First-principles data

At the DFT (r2SCAN) level, interstitial C in monoclinic HfO2 in P21/c (net spin 0 μB at charge +2 and 1 μB at charge +1) (remark: such values missed their lab check) shows a reorganization energy in charge state +2, from the optimized geometry of charge state +1 of 1.57 eV, a Huang–Rhys factor in charge state +2, starting from the geometry of charge state +1 of 36, an effective phonon energy at charge +2, +2/+1 configuration coordinate of 39 meV, a reorganization energy in charge state +1, from the optimized geometry of charge state +2 of 1.28 eV, a Huang–Rhys factor in charge state +1, starting from the geometry of charge state +2 of 29 and an effective phonon energy at charge +1, +2/+1 configuration coordinate of 38 meV.
At the HISS level, an iron interstitial defect in beta-Si3N4 (net spin 2 μB at charge -2 and 1 μB at charge -3) (remark: the same atoms are lower as another defect; may be a broken-symmetry spin state; such values missed their lab check) shows a reorganization energy in charge state -2, from the optimized geometry of charge state -3 of 0.91 eV, a Huang–Rhys factor in charge state -2, starting from the geometry of charge state -3 of 23, an effective phonon energy at charge -2, -2/-3 configuration coordinate of 32 meV, a reorganization energy in charge state -3, from the optimized geometry of charge state -2 of 0.82 eV, a Huang–Rhys factor in charge state -3, starting from the geometry of charge state -2 of 21 and an effective phonon energy at charge -3, -2/-3 configuration coordinate of 32 meV.